When CuHg2InSe4 in Cm is calculated with MACE-MPA-0 (machine-learned potential) (remark: without LO-TO splitting), the ω_max(Γ) is 183 1/cm.
When Sc5RuAu4 (101) in P4/mmm (12.9-Å-thick slab) is calculated with r2SCAN+SOC (remark: doubtful: it includes the strain energy of another functional's geometry), the E_surf is 1.7 J m-2.
We ran r2SCAN+rVV10 on SnZnS2 in P63mc and found that its a is 3.802 Å, its unit-cell parameter c is 14.88 Å, its D_calc is 4.425 g/cm^3, its average nearest-neighbor distance is 2.424 Å and its average interlayer spacing is 7.441 Å.
We ran DFT-PBEsol on the (001) surface of LaRhAl2 in Cmcm (10.9 Å film) and found that its work function is 3.9 eV.
We ran r2SCAN+D3(BJ)-ATM on Pd_P (site 4 of 4) in black ZnP2 (with 6.25% palladium) (remark: doubtful) and found that its total spin magnetic moment of the cell is 0.333 μB and its maximum local spin moment is 0.059 μB.
We ran r2SCAN+D3(BJ) on Zr2Ga (10-10) in P63/mmc (16.7-Å-thick slab) and found that its work function is 3.7 eV.
When TiSe2 (001) in Fd-3m (10.0-Å-thick slab) is calculated with optB88-vdW, the E_vac − E_VBM is 5.8 eV.
We ran r2SCAN+rVV10 on the (11-20) surface of Hf3Co2NiSi3 in P3m1 (3.9 Å film) and found that its electronic density of states near the Fermi level (within about 0.2 eV) is 0.625 states/eV per atom.
We ran DFT-r2SCAN on a slab model of the (11-20) surface of Ga4AlN2P3 (~7 Å thick, indexed on the ordered crystal's axes, outermost P replaced by Sb) and found that its E_vac − E_VBM is 5.3 eV.
When In_Al (site 1 of 2) in Ga2Al3N5 in I4/mmm (1 out of 15) is calculated with DFT-r2SCAN, the a is 2.931 Å, the unit-cell parameter c is 20.73 Å, the doped-site bond distance d_avg, averaged over the 6 nearest neighbours is 2.183 Å and the change in average atomic volume is 2.159 %.
We ran PET-OMAD-S+D3(BJ) (machine-learned potential) on Al2SiSe in I-42d and found that its ΔHf is -0.2 eV atom⁻¹.
When La2Cu4GeSbP2 in I212121 is calculated with DFT-PBEsol, the ΔHf is -0.7 eV atom⁻¹.